Computed values

Cd3HgS3Te (R3m) was studied in vdW-DF (remark: without LO-TO splitting), where its maximum zone-center phonon frequency (no LO-TO splitting) equals 253 cm⁻¹.

Ta2W2Co (I4/mmm) was studied in r²SCAN (remark: not the ground state; without LO-TO splitting), where its maximum zone-center phonon frequency (no LO-TO splitting) equals 214 cm⁻¹.